First-principles data

With r²SCAN, we obtain for a (1 1 0) slab of Cr3MnAl2 (#99) a N2 adsorption energy ΔE_ads in the molecular state from r2SCAN of -0.42 eV. Calculations on a (0 0 1) slab of Y2Cu5Al5 (#47) with r²SCAN yield a N2 adsorption energy ΔE_ads in the molecular state from r2SCAN of -1.21 eV. Calculations on the (001) surface of Hf4TaN4 (I4/m) with r²SCAN yield a N2 adsorption energy ΔE_ads in the molecular state from r2SCAN of -2.31 eV. Calculations on a (0 0 1) slab of Sc4TaN5 (#87) with r²SCAN yield a N2 adsorption energy ΔE_ads in the molecular state from r2SCAN of -0.39 eV. With r²SCAN, we obtain for a (0001) slab of Ba2CuCd (#194) a N2 adsorption energy ΔE_ads in the molecular state from r2SCAN of -0.48 eV. Calculations on the (0001) surface of EuIn2 (P63/mmc) with r²SCAN yield a N2 adsorption energy ΔE_ads in the molecular state from r2SCAN of -0.59 eV.